Formula; Space group; Functional; Remark; Result
KBaGaF6; P312; r²SCAN; -; volume per atom 17.7 A^3/atom
Ru4Si3; Pnma; r²SCAN; -; incompressibility 253 GPa
VMnRh4Ga2; P4/mmm; r²SCAN; -; "magnitude of e²qQ/h at the Mn site 0.900 MHz; highest Mn NQR frequency 0.270 MHz; rhodium electric field gradient (Vzz) 3.70 ×10²¹ V/m²; asymmetry parameter of the electric field gradient at Rh 0.11"
Sc4GaGeO; Cmcm; r²SCAN; -; "magnitude of e²qQ/h at the Ge site 18.6 MHz; highest Ge NQR frequency 3.09 MHz; oxygen electric field gradient (Vzz) 3.80 ×10²¹ V/m²; asymmetry parameter of the electric field gradient at O 0.01; magnitude of e²qQ/h at the O site 2.35 MHz; highest O NQR frequency 0.706 MHz"
Mg2CrV3O8; R-3; r²SCAN+U; -; magnetization 0.24 T
Ac2MnSnO6; C2/m; r²SCAN+U; -; "m* of holes at 3° from the normal to (100) 0.92 m_e; hole effective mass at 3° from the c axis 1.7 m_e; hole eff. mass (b direction) 1.7 m_e"
BiInO2; P6_3/mmc; r²SCAN; metallic, and in good metals electrons carry most of the heat; "B/G ratio 3.00; vl 4.54 km s⁻¹; S-wave velocity VS 2.18 km s⁻¹; mean acoustic wave velocity 2.45 km s⁻¹; Debye temperature TD 285 K; minimal lattice thermal conductivity (k_min) 0.76 W m⁻¹ K⁻¹"
BaTa2Se6; P-31m; r²SCAN+rVV10; -; "distance to the convex hull 93 meV atom⁻¹; E_coh per atom 5.02 eV/atom; ρ 6.09 g cm⁻³; E_form (SOC) -1.116 eV/atom"
BaSr3Mn4O12; P-6m2; r²SCAN+U; -; CBM effective mass 2.80 m_e
RbNaNiAs2; Cmcm; r²SCAN; -; "magnitude of e²qQ/h at the Na site 1.41 MHz; highest Na NQR frequency 0.764 MHz; nickel electric field gradient (Vzz) -5.56 ×10²¹ V/m²; asymmetry parameter of the electric field gradient at Ni 0.12; magnitude of e²qQ/h at the Ni site 21.8 MHz; highest Ni NQR frequency 10.9 MHz"
YFeCoSi2; I-4m2; r²SCAN; -; "interband imaginary permittivity ε″ at 0.5 eV 34; interband imaginary permittivity ε″ at 0.75 eV 32; interband imaginary permittivity ε″ at 1 eV 19; interband imaginary permittivity ε″ at 1.25 eV 19; interband imaginary permittivity ε″ at 1.5 eV 18; interband imaginary permittivity ε″ at 2 eV 12"
CoIr6Zn; C2/m; r²SCAN; -; ΔEf -0.04 eV/atom